DFT results

Task: estimate the r2SCAN on HSE06 geometries result for the Cl_O–F_O complex in monoclinic zirconium oxide in No. 14 (charge -1, spin 1/2, on the O site with 3 Zr at a mean 2.09 Å and the O site with 3 Zr at a mean 2.09 Å, about C1 symmetry, nucleus: Zr with 5 O at 2.11 to 2.27 Å, 1 F at 2.35 Å and 1 Cl at 2.41 Å, 4.52 Å from the atom with the most spin) (remark: not checked against measurements; this charge is never the stable one).
Answer: quadrupole interaction constant eQV_zz/h for zirconium-91 -39.6 MHz

Task: estimate the DD-PBE0 on HSE06 geometries result for the F_O–F_O complex in hafnium zirconate (HfZrO4) in No. 7 (polar orthorhombic phase, Hf and Zr in alternate (001) planes, charge -1, spin 1/2, on the O site with 1 Hf and 2 Zr at a mean 2.11 Å and the O site with 1 Hf and 2 Zr at a mean 2.11 Å, about C1 symmetry, nucleus: Zr with 5 O at 2.17 to 2.80 Å and 2 F at 2.20 to 2.32 Å, with the most spin) (remark: not checked against measurements; this charge is never the stable one).
Answer: quadrupole interaction constant eQV_zz/h for zirconium-91 -16.5 MHz